Calculated properties

Within DFT-r2SCAN, an interstitial hydrogen atom (H_i) in tetragonal SrTiO3 (charge +1, C1 but nearly C2v symmetry, atom: the defect's H, with 1 O, 2 Ti and 2 Sr as neighbours) (remark: the perfect host has unstable modes in r2SCAN) is found to have an Einstein wavenumber ν̃_E in the stiffest direction with the remaining atoms held fixed of 3508 cm-1, an Einstein wavenumber along the intermediate principal axis (all other atoms fixed) of 946 cm-1 and an Einstein wavenumber along the softest principal axis (all other atoms fixed) of 690 cm-1. antipolar orthorhombic (Pbca) Hf0.5Zr0.5O2 with Zn on 3.12% of the cation sites and compensating vacancies on 1.56% of the O sites (clamped to the polar phase's (001) plane at -2% biaxial strain, in its own lowest orientation, one quasi-random Zr16Hf15ZnO63 cell) was studied in DFT (LDA) (remark: not checked against measurements), where its shortest lattice parameter of the pseudocubic cell equals 4.895 angstrom, its middle pseudocubic lattice parameter equals 5.086 angstrom and its longest pseudocubic lattice constant equals 5.196 angstrom. Within r²SCAN+rVV10, the reaction Zn(C2H5)2(g) → ZnC2H5* + C2H5* (dissociative adsorption; ZnC2H5 goes to the N atom and C2H5 to the Al atom) at two bonded surface atoms (bare Al and bare N) on clean AlN(11-20) (1.07 nm² cell) (remark: the path is probably at a poor site) is found to have a ZPVE correction to the reaction energy from separated reactants to the product of -0.01 eV. Within binary-encounter-Bethe (BEB) theory on G0W0 levels//ωB97X-D3(BJ), gaseous SiClBr2 (name: dibromochlorosilyl radical) (remark: not checked against measurements) is found to have a total ionization cross section at an incident electron energy of 70 eV of 14.8 Å², a total ionization cross section at an incident electron energy of 100 eV of 13.8 Å², a total ionization cross section at an incident electron energy of 200 eV of 10.3 Å², a total ionization cross section at an incident electron energy of 500 eV of 5.74 Å² and a total ionization cross section at an incident electron energy of 1000 eV of 3.40 Å². A complex of a substitutional gold impurity and a substitutional gallium impurity (AuSi–GaSi) in diamond cubic Si (charge 0, spin 1, about C3v symmetry, nucleus: Au with 3 Si at 2.42 Å and 1 Ga at 2.66 Å, part of the defect and with the most spin) was studied in DFT-HSE06 (remark: the ground state is unsure), where its spin-up minus spin-down electron count in the atom's Voronoi cell equals 0.335 electrons, its s contribution to the site's PAW-sphere spin magnetisation equals -0.009 electrons, its N_p↑ − N_p↓ in the atom's PAW sphere equals 0.166 electrons and its atomic d spin population ρ_d (PAW sphere) equals 0.067 electrons. Within optB88-vdW on rev-vdW-DF2 geometries, an ordered monolayer of the amine C8H19N (R-NH2 → RNH2*, R = octyl) on bare WC(0001), ending in W (1-molecule cell, 4.55 molecules/nm²) (remark: not checked against measurements; noisy by about 0.05 eV) is found to have a substrate work function before coating of 5.07 eV. an intermediate of the gas-phase ligand exchange Ni(CH3)Cl + Al(CH3)3 → Ni(CH3)2 + Al(CH3)2Cl (triplet, with both the old and the new bonds) was studied in ωB97X-D3(BJ), where its aluminum–chlorine distance for the bond that the reaction forms equals 2.27 angstrom and its Mayer bond index of the Al-Cl bond that the reaction creates equals 0.67. N on C's site near the interface of nitrided SiO2 on the polar faces of 4H-SiC (d = 1.4 Å into 4H-SiC, interface 1, 4H-SiC (0001) (Si face)/nitrided SiO2) was studied in DFT-HSE06 (remark: one site in one model; this method missed its lab check), where its thermodynamic charge-state transition energy (+1/-1) measured from the valence band top of 4H-SiC equals 3.13 eV. a WS2 monolayer on a polar single-layer α-In2Se3 substrate (√7×√7 matched to 2×2, rotated by 19°, polar layer strained for commensurability, going from polar dipole away from WS2 to polar dipole toward it) was studied in HSE06-D3(BJ) on r²SCAN+rVV10 geometries (remark: not checked against measurements), where its energy change per unit area equals 1.38 meV/Å^2 and its change in electrostatic potential difference (top vacuum minus bottom vacuum) equals 2.493 V. A metal with a share of the trapped electrons at an O vacancy (charge 0) in amorphous mixed oxide of indium, gallium and zinc in the atomic proportions 2:3:1 was studied in r²SCAN ΔSCF (remark: not checked against measurements; a learned potential made the glass; some sites may ionize in a larger cell; some sites include a lasting rearrangement of the glass), where its average In 3d binding energy shift of the 5 In atoms coordinated by 5 O, with respect to the In average in the defect-free film equals -0.40 eV. The recoil ejection of Cl from the surface of initially bare cubic TaN(100), then modified (N replaced by 3 Cl: 1.3 per nm²) (0.77 nm² slab at 0 K, outermost Cl with 1 bond to substrate Ta, launched at 4.697 eV along the outward normal, single run) was studied in r²SCAN molecular dynamics (remark: the fragment may still share charge with the slab where its flight was stopped), where its normal translational energy E_n of Cl at time 10.39 fs equals 3.88 eV, its normal translational energy E_n of Cl at time 23.03 fs equals 2.71 eV, its normal translational energy E_n of Cl at time 38.27 fs equals 1.86 eV, its normal translational energy E_n of Cl at time 55.11 fs equals 1.39 eV and its normal translational energy E_n of Cl at time 71.95 fs equals 1.16 eV. Within DD-PBE0 on HSE06 geometries, a complex of a magnesium atom occupying a zirconium lattice site and a tantalum atom occupying a zirconium lattice site (MgZr–TaZr) in monoclinic ZrO2 (charge 0, spin 1/2, about C1 symmetry, nucleus: Zr with 7 O at 2.03 to 2.27 Å, 2.2 Å from the atom with the most spin) (remark: this charge is never the stable one; the isotropic part lacks core polarization) is found to have an anisotropic component (A∥ − A_iso)/2 of the ⁹¹Zr hyperfine tensor of 0.61 MHz. Within LC-ωPBE-D3(BJ)/SMD//B3LYP-D4, the aqueous reaction between HF and SiF3-C(SiH3)3 (a cluster analogue of SiC or SiCO) that breaks the Si–C linkage (3 additional explicit H₂O, etchant at 1 mol L⁻¹, associative reaction path) (remark: this method missed its lab check; the change with temperature is unreliable) is found to have a log10(k_Eyring/s⁻¹) per bond at 80 °C with 1 mol/L etchant of -9.6. the reaction of HF with Si(OH)2-O in the Si(OH)2O(SiH2O)3 ring (cluster model of SiO2) in aqueous solution, breaking the Si-O bond (3 additional explicit H₂O, etchant at 1 mol L⁻¹, associative reaction path) was studied in r²SCAN-D4/SMD//B3LYP-D4 (remark: this method missed its lab check), where its first transition-state Gibbs energy referenced to infinitely separated reactants (silicon–fluorine bond formation and 3 hydrogen transfers, 25 °C) equals 49.2 kJ mol⁻¹, its relative Gibbs energy of intermediate 1 (adduct, 25 °C, separated reactants = 0) equals 16.6 kJ mol⁻¹, its free energy of intermediate 2 (an adduct) with respect to the isolated reactants at 25 °C equals 29.6 kJ mol⁻¹, its relative Gibbs energy of the third transition state (hydrogen transfer, 25 °C, separated reactants = 0) equals 37.4 kJ mol⁻¹ and its relative Gibbs energy of intermediate 3 (adduct, 25 °C, separated reactants = 0) equals 42.9 kJ mol⁻¹. Within r²SCAN + one-dimensional multiphonon theory with HSE06 coupling, a tin atom occupying a zinc lattice site (SnZn) in zinc blende ZnSe in F-43m (μ_tot(q = +2) = 0 μB, μ_tot(q = +1) = 1 μB) (remark: other routes probably dominate; such values missed their lab check badly, and real capture can be far faster) is found to have a direct NMP hole capture cross section, 300 K, charge state +1 of 1.4e-20 cm². The reaction Si-O + CH3OH → Si-OCH3 + H-O of one molecule with one Si-O bond in Si42C10O64 model of amorphous silicon oxycarbide containing 9 at.% carbon and no hydrogen (at one 1.68 Å bond selected for a low product energy, attacked Si coordinated by 3 O and 1 C, leaving O by 2 Si, Si–O–Si angle 125°) was studied in r²SCAN on r²SCAN+rVV10 geometries (remark: not checked against measurements; the glass is a bond-switching model), where its reactant complex energy with respect to the isolated molecule and the empty glass equals -0.26 eV. Within r²SCAN on r²SCAN+rVV10 geometries, a C atom (bonded to H and 2 C, and to Si of the surface) of intact adsorbed RuCp2 on bare NiSi(010), in the setting Pnma, whose b is the shortest axis (coverage 0.89 per nm²) (remark: the thin slab distorts; the surface is metastable, as it has a lower form; partly dissociated, with a bond stretched by over 18%) is found to have an atoms-in-molecules (AIM) charge on C in the ground state of -0.53 e, a final-state Bader charge of C, including the core-hole charge of -1.36 e and a screening electrons gained by the adsorbate with the core hole (Bader count, which overstates charge transfer) of 0.67. Within DFT-r2SCAN, a complex of a titanium atom occupying a silicon lattice site and a vacant nitrogen site (TiSi–VN) in β-Si3N4 (at the N site with 3 Si neighbors (average distance 1.74 Å), spin moment 0 μB in the -1 charge state and 1 μB in the -2 charge state, with the -1 charge state in a metastable structure) (remark: such energies were too low in their lab check) is found to have an E_em for electron capture at q = -1 (vertical, if radiative) of 1.15 eV, a vertical photoionization energy for electron emission from charge state -2 of 2.35 eV, a vertical emission energy for radiative capture of a hole by the defect in charge state -2 of 2.64 eV and a vertical photoionization energy for hole emission from charge state -1 of 3.84 eV. A germanium atom occupying an aluminum lattice site (GeAl) in α-Al2O3 in R-3c (μ_tot(q = -2) = 1 μB, μ_tot(q = -3) = 0 μB) was studied in DFT-r2SCAN (remark: one charge is never the lowest (negative U)), where its ΔQ (-2/-3) equals 3.34 amu^½ Å and its largest shift in atomic position between the relaxed -2 and -3 charge states equals 0.57 angstrom. Within DFT-r2SCAN, a complex of a lithium atom occupying a gallium lattice site and a silicon atom occupying a gallium lattice site (LiGa–SiGa) in β-Ga2O3 in C2/m (charge -1, at a 4-fold site of Ga and a 6-fold site of Ga, C1 symmetry, local vibrational mode: the 4th highest of 4, mostly of atoms other than the defect's Si) (remark: its lab check passed, but had no case like this; may lie within the host's longitudinal optical band) is found to have a ²⁸Si→³⁰Si isotope shift of the harmonic frequency for the defect's Si atom of -2.6 cm-1. Vacancy-mediated potassium diffusion in MoN in Pnma (substituting for Mo, with an Mo vacancy partner, cell setting b < c < a) was studied in DFT-r2SCAN (remark: not checked against measurements; the perfect host can distort, which makes this less sure; a structure wasn't relaxed in its final electronic state; activation energies built on it missed their lab check), where its energy barrier for migration parallel to [010] equals 2.92 eV, its upper bound on the migration barrier within the (100) plane equals 3.44 eV, its upper bound on the migration barrier for three-dimensional diffusion equals 3.73 eV and its energy of the highest solute–vacancy exchange transition state above the lowest-energy solute–vacancy pair equals 0.07 eV. An O atom (bonded to 3 Ga and 1 Zn; 3.33 Å from the defect) at an O vacancy holding one H (charge -1; as H on metal; the missing O was bonded to 2 Ga; nearest metals Ga at 1.9 Å, Ga at 2.3 Å, Zn at 2.6 Å, Ga at 2.9 Å and Zn at 3.0 Å) in amorphous mixed oxide of indium, gallium and zinc in the atomic proportions 1:4:1 was studied in DFT-r2SCAN (remark: not checked against measurements; a learned potential made the glass; metals trap two of the electrons, and in HSE06 such forms are almost never as stable as charge +1; without the cell's charged background, about 0.2 eV higher per unit of positive charge; with the core hole its sign may differ), where its O 1s XPS binding energy shift (initial-state approximation) referenced to the mean of all O sites in the defect-free film equals -0.17 eV and its change in the atom's initial-state O 1s binding energy on introducing the defect equals -0.51 eV. gaseous TaO2H (name: hydridodioxotantalum) was studied in binary-encounter-Bethe (BEB) theory on G0W0 levels//ωB97X-D3(BJ) (remark: not checked against measurements), where its total ionization cross section at an incident electron energy of 100 eV equals 8.55 Å², its total ionization cross section at an incident electron energy of 200 eV equals 7.09 Å², its total ionization cross section at an incident electron energy of 500 eV equals 4.33 Å² and its total ionization cross section at an incident electron energy of 1000 eV equals 2.67 Å². Within DFT (LDA), the polar Pca2₁ phase of Hf0.5Zr0.5O2 with 6.25 cat.% Y and H on 3.12% of anion sites (unstressed, disorder represented by a single Hf15Zr15Y2O62H2 quasirandom cell) (remark: not checked against measurements) is found to have a Hill-averaged bulk modulus of 225 GPa and a modulus of rigidity (Hill average) of 109 GPa. Within optB88-vdW on rev-vdW-DF2 geometries, an ordered monolayer of the carboxylic acid C19H38O2 (R-COOH → RCOO* + H*, R = octadecyl, H* on a surface anion) on clean h-La2O3(0001) surface (2-molecule cell, 4.99 molecules/nm²) (remark: not checked against measurements; includes a rearrangement of the surface) is found to have a monolayer formation energy per molecule from the uncoated substrate and the vapor (negative values favorable) of -3.59 eV. gaseous HfCpMe (name: (cyclopentadienyl)(methyl)hafnium) was studied in binary-encounter-Bethe (BEB) theory on G0W0 levels//ωB97X-D3(BJ) (remark: not checked against measurements; spin-contaminated), where its total ionization cross section at an incident electron energy of 8 eV equals 0.973 Å², its total ionization cross section at an incident electron energy of 10 eV equals 2.26 Å², its total ionization cross section at an incident electron energy of 12 eV equals 3.98 Å², its total ionization cross section at an incident electron energy of 15 eV equals 6.75 Å², its total ionization cross section at an incident electron energy of 20 eV equals 11.4 Å² and its total ionization cross section at an incident electron energy of 30 eV equals 17.4 Å². Within TASK, an As vacancy with added H near the Al2O3/As-terminated In0.5Ga0.5As(001) interface (depth 1.1 Å in the In0.5Ga0.5As, upper As-terminated (001) face against Al2O3, interface 1) (remark: one site in one model; one charge is only metastable; the passivant doesn't stay bonded at the defect; its depth differs with its charge; the same calculation in HSE06 missed its lab check) is found to have a +4/+2 trap level above the In0.5Ga0.5As valence band edge of -1.12 eV. Within r²SCAN+rVV10, the band of the symmetric C-H stretch of CH3 bonded to C (2 modes per cell) at the reacting site after the step O-HfCl3* + iPrOH → O-HfCl2(OiPr)* + HCl (earlier: HfCl4 binds at O-H and loses Cl as HCl) on low-cristobalite SiO2(101) (single-silanol coverage: 4.9 nm⁻²) (1.6 nm² per periodic cell) (remark: not checked against measurements; the product may have lower forms) is found to have an out-of-plane IR intensity per cell of 5.9 km/mol. Within r²SCAN with a full core hole, an O atom (neighbours Ga at 1.84 Å (which has 4 O), Zn at 1.90 Å (3 O), Zn at 1.95 Å (4 O); 2.86 Å from the defect) at an O vacancy (charge 0; the missing O was bonded to 4 Zn; nearest metals Zn at 1.6 Å, Zn at 1.7 Å, Zn at 1.7 Å, Zn at 2.0 Å and Zn at 3.1 Å) in gallium zinc oxide (amorphous, 1 Ga per 5 Zn) (remark: such values missed their lab check; a learned potential made the glass) is found to have a chemical shift of the O K absorption edge onset vs. the same atom with the defect absent of -0.21 eV and an O K-edge XANES centroid shift (same atom, with defect minus without) of -0.02 eV. cyclo[C(CH2CH3)(O)CHCCHCH] adsorbed on Ir(100) was studied in rev-vdW-DF2 (remark: this method missed its lab check), where its reaction energy to form it from the gases CH4, H2O and H2 equals 5.84 eV. θ-CuAl2(101), Al/Cu-terminated, covered by an atomic Si adlayer (slab cell with a surface area of 1.41 nm²) was studied in rev-vdW-DF2 (remark: not checked against measurements; the surface itself rearranges), where its mean reaction energy per adsorbate for forming the adlayer from SiH4(g) and H2(g), at 12.8 nm⁻² equals -0.05 eV and its mean reaction energy per adsorbate for forming the adlayer from SiH4(g) and H2(g), at 14.9 nm⁻² equals -0.04 eV. Within r²SCAN+rVV10, the band of the C-C stretch of CH bonded to two C and Pt (mixed with the bend of CH bonded to two C and Pt; C-C stretch of CH2 bonded to C and Ru; the 4th highest in wavenumber of 4 such; one mode per cell) at the reacting site after the step Pt(MeCp)Me3 → C9H15Pt* + H* (Pt(MeCp)Me3 dissociates at a C-H bond of the ring's methyl) on Ru(0001) with hcp-site O at one-quarter-monolayer coverage in a (2×2) arrangement (1.0 nm² per periodic cell) (remark: the product may have lower forms) is found to have a ⟨d⟩ of the stretching bonds of 1.424 angstrom, a bond-parallel Cartesian force constant k_∥ between the two bonded atoms of 27.9 eV/Å² and a fraction of the band's vibrational character from the assigned motion of 29 %.